bare TiN(100) slab, reaction [C6H5N]H* + NiCp2 → [C6H5N]Ni(C5H5)* + CpH (NiCp2 = bis(cyclopentadienyl)nickel) at a full inhibitor layer of aniline (bound by aniline → C6H6N* + ½ H2; 4.5 per nm²), less one molecule per cell,, simulation cell cross-section 1.78 nm² | rev-vdW-DF2//r2SCAN+rVV10 (remark: not checked against measurements; a spectator ligand has slipped on or left its metal) | energy of the transition state with respect to the separated reactants: 2.43 eV | reaction barrier from the adsorbed state: 3.04 eV | ΔE_rxn (separated reactants → adsorbed products): 1.94 eV